Simulation summary

When the gas-phase reaction e + ZnCl(NiPr2) → NiPr2⁺ + ZnCl⁻ + e (ion-pair formation, rearranged cation) is calculated with r2SCAN-D4//ωB97X-D3(BJ) (remark: not checked against measurements), the thermochemical threshold Eth(0 K) is 6.06 eV.